Simulation summary

With PBEsol, we obtain for Zr2InC MAX phase [P63/mmc] a net magnetization of 0.00 Bohr magnetons per atom.
Calculations on Bi1 Li2 Sc1 [Fm-3m, cubic] with PBEsol yield a net magnetization of 0.00 Bohr magnetons per atom.
Calculations on Ba1 Cu2 P4 [Fddd, orthorhombic] with r2SCAN yield a net magnetization of 0.00 Bohr magnetons per atom.
With r2SCAN, we obtain for type-d KCuF₃ a net magnetization of 0.00 Bohr magnetons per atom.
Calculations on Bi2Se3 [Imm2] with rev-vdW-DF2 yield a net magnetization of 0.00 Bohr magnetons per atom.
With r2SCAN, we obtain for La2O(CN2)2 [C2/c] a net magnetization of 0.00 Bohr magnetons per atom.
Calculations on NiAs-type MgSe with HSE06 yield a net magnetization of 0.00 Bohr magnetons per atom.
With r2SCAN+rVV10, we obtain for BaGe2As2 [P42mc] a net magnetization of 0.00 Bohr magnetons per atom.
Calculations on N1 O1 P1 Th2 [Amm2, orthorhombic] with HSE06 yield a net magnetization of 0.00 Bohr magnetons per atom.
With r2SCAN, we obtain for C15 TaV2 [Fd-3m] a net magnetization of 0.00 Bohr magnetons per atom.
Calculations on F6 Li3 Tl1 [P-3c1, trigonal] with r2SCAN yield a net magnetization of 0.00 Bohr magnetons per atom.
Calculations on Ac1 Al1 I1 [P-3m1, trigonal] with r2SCAN+rVV10 (remark: the magnetic order is undecided) yield a net magnetization of 0.07 Bohr magnetons per atom.
Calculations on Lu1 Ni1 Sn4 [Cmcm, orthorhombic] with PBEsol yield a net magnetization of 0.00 Bohr magnetons per atom.
With r2SCAN, we obtain for SrMg [Pm-3m] a net magnetization of 0.00 Bohr magnetons per atom.
With r2SCAN+D4, we obtain for S3 Sb2 [R-3m, rhombohedral] a net magnetization of 0.00 Bohr magnetons per atom.
With r2SCAN, we obtain for Ir1 Sb1 Sc1 [Pnma, orthorhombic] a net magnetization of 0.00 Bohr magnetons per atom.
Calculations on vacancy-ordered double perovskite Cs₂TiCl₆ with r2SCAN+rVV10 yield a net magnetization of 0.00 Bohr magnetons per atom.
With r2SCAN+rVV10, we obtain for Na2 Nb1 O6 Ta1 [R3, rhombohedral] a net magnetization of 0.00 Bohr magnetons per atom.
With r2SCAN, we obtain for As9 Ca1 [R-3m, rhombohedral] a net magnetization of 0.00 Bohr magnetons per atom.
With r2SCAN, we obtain for Se1 Te1 Ti1 [F-43m, cubic] a net magnetization of 0.00 Bohr magnetons per atom.
With r2SCAN+rVV10, we obtain for O2 Si1 [Pna2₁, orthorhombic] a net magnetization of 0.00 Bohr magnetons per atom.
With r2SCAN+rVV10, we obtain for Zn(NH₃)CN₂ [Fdd2, orthorhombic] a net magnetization of 0.00 Bohr magnetons per atom.
Calculations on Cs1 N3 S3 [R3m, rhombohedral] with r2SCAN yield a net magnetization of 0.00 Bohr magnetons per atom.
Calculations on B2 Ru1 W1 [Amm2, orthorhombic] with r2SCAN yield a net magnetization of 0.00 Bohr magnetons per atom.